We ran r2SCAN+rVV10 on Gd-doped m-Hf$_{0.5}$Zr$_{0.5}$O$_2$ (P21/c), 6.25 cat% Gd, with 1.56% compensating O vacancies (epitaxially strained to the (111) plane of the polar phase at +3% biaxial strain, in its own lowest-energy orientation, single Hf$_{15}$Zr$_{15}$Gd$_2$O$_{63}$ SQS) and found that its effective coordination number of gadolinium is 6.7, its mean bond length at Gd sites is 2.297 angstrom, its effective coordination number of hafnium is 6.6, its mean bond length at Hf sites is 2.125 angstrom, its effective coordination number of zirconium is 6.6 and its mean bond length at Zr sites is 2.140 angstrom.

We ran r2SCAN+rVV10 on antipolar orthorhombic (Pbca) ZrO2 with Gd on 6.25% of the cation sites and compensating vacancies on 1.56% of the O sites (clamped to the polar phase's (111) plane at +2% biaxial strain, in its own lowest orientation, one quasi-random Zr30Gd2O63 cell) and found that its effective coordination number of gadolinium is 6.5, its mean bond length at Gd sites is 2.319 angstrom, its effective coordination number of zirconium is 6.7, its mean bond length at Zr sites is 2.159 angstrom, its effective coordination number of oxygen is 3.4 and its mean bond length at O sites is 2.164 angstrom.